* Al4Sb3As in P-43m, interstitial C, an ordered alloy: r2SCAN+rVV10 (remark: the spin is unsure; a lower state may be missing) unpaired electron count at charge +1 1, unpaired electron count at charge 0 0.0, unpaired electron count at charge -1 1, unpaired electron count at charge -2 0.0, m_loc(C), q = +1, PAW-sphere projection 0.30 μ_B, m_loc(C), q = -1, PAW-sphere projection 0.07 μ_B
* the reaction Si3H8* → SiH3SiH2SiH2* + H* on Si-terminated C54-TiSi2(111) precovered with 15.4 F per nm², 1.36 nm² cell: rev-vdW-DF2 (remark: this method missed its lab check on clean surfaces' barriers; the layer has a lower arrangement that the search missed; the surface itself rearranges; counts from the reactant's rearranged layer; may include a further rebuilding of the surface; it binds differently on the clean surface) transition-state destabilization relative to the clean surface, both energies referenced to the gas (positive = less stable) 1.75 eV
* a-In–Ga–Zn–O with cation ratio In:Ga:Zn = 2:2:1, O atom (of a hydroxyl; neighbours Ga at 1.86 Å (which has 4 O), In at 2.09 Å (6 O); H at 1.034 Å; 1.03 Å from the defect) at interstitial H (charge +1; as a hydroxyl; nearest metals Ga at 2.5 Å, Ga at 2.5 Å, In at 2.6 Å, Ga at 2.7 Å and In at 3.1 Å), 1 eV broadening, energy scale calibrated to ZnO's measured peak: r2SCAN with half a core hole (remark: such values missed their lab check; a learned potential made the glass) O K-edge absorption onset at a cross section of 0.25 Mb 533.44 eV, center of mass of the O K-edge XAS spectrum between 528 and 548 eV 540.44 eV, O K-edge XAS peak position (1st of 3 peaks) 538.1 eV, energy of the 2nd of 3 maxima in the oxygen K-edge X-ray absorption spectrum 540.9 eV, position of the 3rd of 3 oxygen K-edge X-ray absorption peaks 543.0 eV
* interstitial H near SiO2 on the (0001)/(000-1) faces of 4H-SiC, model 3, 3.1 Å into the amorphous SiO2 from interface 1, the Si face, (0001), of 4H-SiC against SiO2, bonded to 1 O at charge +1, bonded to 1 Si at charge -1: TASK (remark: one site in one model; a metastable level in HSE06; its rebonding leaves an atom further out short of a bond; the defect moves or rebonds away from this site; the same calculation in HSE06 missed its lab check) ε(0/-1) − E_VBM, 4H-SiC 1.46 eV
* monoclinic-phase HfO2(010) capacitor with W(110) electrodes and 5.6 excess O atoms per nm², O atom (bonded to 2 Hf at 2.05 to 2.17 Å and 2 W at 2.08 to 2.34 Å; 2.4 Å from the defect's centre; 1.8 Å into the monoclinic HfO2(010) from the electrode's outer plane) at interstitial H (1.3 Å outside the electrode's outer plane) in a stack: PBEsol ΔSCF on r2SCAN geometries (remark: atoms' shifts narrowly missed their lab check; one small model of the interface; the shift's zero is unsure by a few tenths of an eV) O 1s core-level shift relative to the mean binding energy 3 to 5.5 Å from the metal in defect-free monoclinic HfO2(010) 0.10 eV, O 1s binding energy shift due to initial-state effects, taking as reference the mean line 3 to 5.5 Å from the metal in the defect-free monoclinic HfO2(010) film 0.64 eV, total minus initial-state O 1s binding-energy shift, both referenced to the average 3–5.5 Å from the metal in monoclinic HfO2(010) without the defect -0.54 eV
* clean Si0.5Ge0.5(001)-(2×1) with ain-plane = a_Si (ε = −2.0%), reaction BH3(g) → BH2* + H* (dissociative adsorption; BH2 goes to the Ge atom and H to the Si atom) at the two atoms of one dimer (bare Si and bare Ge), 2.36 nm² cell: rev-vdW-DF2//r2SCAN+rVV10 (remark: r2SCAN+rVV10 missed its lab check on barriers; one random arrangement of the alloy; other bonds change too) activation energy for the back reaction 0.24 eV
* amorphous In-Ga-O with In:Ga = 1:1, Ga atom (bonded to 4 O at 1.79 to 1.86 Å), defect-free, quenched sample 7: HSE06 on r2SCAN geometries (remark: such values missed their lab check; a learned potential made the glass) NQCC C_Q for Ga-71 19.4 MHz
* hydroxylated hexagonal La2O3(0001) (10.0 OH/nm²), surface O atom (bonded to 2 H and La; donating an H bond to O; 0.7 Å above the adsorbate-free surface's top heavy atom) beside reacted SiHCl3 (split into Cl2HSi (on O) and Cl (on La)), coverage 0.83 per nm²: r2SCAN ΔSCF on r2SCAN+rVV10 geometries (remark: its lab check passed, but had no case like this; one of several forms of this termination; the surface is metastable, as it has a lower form; other products may be lower; a little less sure, as it converged slowly) O 1s BE (vs. E_vac of the adsorbate-free surface, one-point calibration to experiment) 536.14 eV
* aqueous Si(OSiH3)(OH)2-OSiH3 + HF2⁻ reaction (Si–O cleavage, SiO2 cluster model), 1 further explicit water, etchant at 1 mol/L, associative path: ωB97M-V/SMD//B3LYP-D4 (remark: this method missed its lab check; the change with temperature is unreliable; with so few waters the barrier may be far off) Gibbs free energy barrier at 80 °C (largest rise from the reactants or any preceding minimum) 48.2 kJ mol⁻¹, log10 of the Eyring rate constant per bond (s⁻¹) at 80 °C and 1 M etchant 5.7
* amorphous Ga-Zn oxide (Ga:Zn = 1:1), O atom (bonded to 2 Ga and 2 Zn at 1.90 to 2.14 Å), defect-free, quenched sample 7: r2SCAN meta-GGA (remark: such values missed their lab check; a learned potential made the glass) ¹⁷O QCC (C_Q) 2.62 MHz, ηQ 0.70
* monoclinic zirconia, complex of a germanium substitutional on zirconium and a germanium substitutional on zirconium (Ge_Zr–Ge_Zr), charge +1, spin 1/2, about Ci symmetry, nucleus: Zr with 7 O at 2.05 to 2.30 Å, 4.52 Å from the atom with the most spin, mean of 2 alike: DD-PBE0 on HSE06 geometries (remark: the isotropic part lacks core polarization) axial hyperfine parameter b of ⁹¹Zr (defined by A∥ = a + 2b) -0.16 MHz
* pristine Ir(111) slab, band of the antisymmetric Ir-O stretch of O bonded to three Ir (2 modes per cell) at the reacting site after the step RuO4 → RuO3* + O*, 1.0 nm² cell: r2SCAN+rVV10 (remark: such values missed their lab check in r2SCAN+rVV10; the product may have lower forms) intensity-weighted centroid of the harmonic frequencies 375 cm^-1